PBEsol gives CaRu2P2 (I4/mmm, tetragonal) a N(E) within ~0.2 eV of E_F of 0.287 states/eV per atom, a direction-averaged ω_p of 4.221 eV, an intraband plasma energy for polarisation parallel to the basal plane of 3.892 eV, a Drude plasma energy ħω_p along the c axis of 4.811 eV, a directionally averaged resistivity–mean free path product of 17.34 10⁻¹⁶ Ω m² and a bulk resistivity × MFP, basal plane of 20.20 10⁻¹⁶ Ω m².

PBE predicts that rock-salt YS (Fm-3m, cubic) has a N(E) within ~0.2 eV of E_F of 0.449 states/eV per atom and a Fermi-surface average of v_F of 8.953 10⁵ m/s.